Computed values

When random substitution of silicon by platinum in orthorhombic PtSi (platinum silicide) (#62) (12% of Si sites, equivalent to 6.0 per 100 total lattice sites) is calculated with r2SCAN on PBEsol geometries (remark: the perfect host distorts too; a cell changed shape, which a film might not allow), the approximate relative contribution of silicon to the PDOS at E_F is 15 % and the approximate relative contribution of platinum to the PDOS at E_F is 85 %. We ran r2SCAN on PBEsol geometries on random substitution of nickel by silicon in cubic NiSi₂ (nickel disilicide) (#225) (36% of Ni sites, equivalent to 12.1 per 100 total lattice sites) (remark: the lattice partly rebuilt itself on relaxing; a cell changed shape, which a film might not allow) and found that its approximate relative contribution of nickel to the PDOS at E_F is 48 % and its approximate relative contribution of silicon to the PDOS at E_F is 52 %. We ran r2SCAN on PBEsol geometries on O atoms randomly occupying interstitial sites in tetragonal Al₃Ti (titanium trialuminide) (#139) (D0₂₂ structure, 12.0 defects per 100 lattice sites) and found that its approximate relative contribution of titanium to the PDOS at E_F is 85 %, its approximate relative contribution of aluminum to the PDOS at E_F is 11 % and its approximate relative contribution of oxygen to the PDOS at E_F is 4 %. We ran r2SCAN on PBEsol geometries on O atoms randomly occupying interstitial sites in hexagonal TaSi₂ (tantalum disilicide) (#180) (3.2 for every 100 atomic sites of the perfect crystal) (remark: the interstitials may not be on their most stable site) and found that its approximate relative contribution of tantalum to the PDOS at E_F is 83 %, its approximate relative contribution of silicon to the PDOS at E_F is 16 % and its approximate relative contribution of oxygen to the PDOS at E_F is 1 %. We ran r2SCAN on PBEsol geometries on amorphous Al2Lu (melt-quenched) (remark: a learned potential made the glass) and found that its rough relative contribution of aluminum to the PDOS at the Fermi level is 22 % and its rough relative contribution of lutetium to the PDOS at the Fermi level is 78 %. When amorphous W54Si36N10 (melt-quenched) is calculated with r2SCAN on PBEsol geometries (remark: a learned potential made the glass), the rough relative contribution of tungsten to the PDOS at the Fermi level is 92 %, the rough relative contribution of silicon to the PDOS at the Fermi level is 6 % and the rough relative contribution of nitrogen to the PDOS at the Fermi level is 2 %. We ran r2SCAN on PBEsol geometries on random substitution of hafnium by silicon in cubic HfN (hafnium nitride) (#225) (6% of Hf sites, equivalent to 2.9 per 100 total lattice sites) and found that its approximate relative contribution of hafnium to the PDOS at E_F is 81 %, its approximate relative contribution of nitrogen to the PDOS at E_F is 17 % and its approximate relative contribution of silicon to the PDOS at E_F is 2 %. We ran r2SCAN on PBEsol geometries on Rh₂Si (amorphous) (melted and then quenched) (remark: a learned potential made the glass) and found that its rough relative contribution of rhodium to the PDOS at the Fermi level is 97 % and its rough relative contribution of silicon to the PDOS at the Fermi level is 3 %. We ran r2SCAN on PBEsol geometries on Mo lattice sites left vacant at random in tetragonal Mo₅Si₃ (pentamolybdenum trisilicide) (#140) (10% of Mo sites, equivalent to 6.2 per 100 total lattice sites) and found that its approximate relative contribution of silicon to the PDOS at E_F is 3 % and its approximate relative contribution of molybdenum to the PDOS at E_F is 97 %. We ran r2SCAN on PBEsol geometries on random substitution of aluminum by osmium in cubic OsAl (#221) (12% of Al sites, equivalent to 6.1 per 100 total lattice sites) (remark: run without spin, though such a defect may be magnetic) and found that its approximate relative contribution of aluminum to the PDOS at E_F is 0.0 % and its approximate relative contribution of osmium to the PDOS at E_F is 100 %. We ran r2SCAN on PBEsol geometries on randomly placed interstitial O atoms in CuAl2 (I4/mcm) (6.2 per 100 lattice sites) and found that its approximate relative contribution of copper to the PDOS at E_F is 55 %, its approximate relative contribution of aluminum to the PDOS at E_F is 42 % and its approximate relative contribution of oxygen to the PDOS at E_F is 3 %. When randomly placed Si atoms on Ti sites in TiSi (Pnma) (6.2 per 100 lattice sites, or 12% of the Ti sites) is calculated with r2SCAN on PBEsol geometries (remark: many defects may have changed form on relaxing), the approximate relative contribution of titanium to the PDOS at E_F is 88 % and the approximate relative contribution of silicon to the PDOS at E_F is 12 %.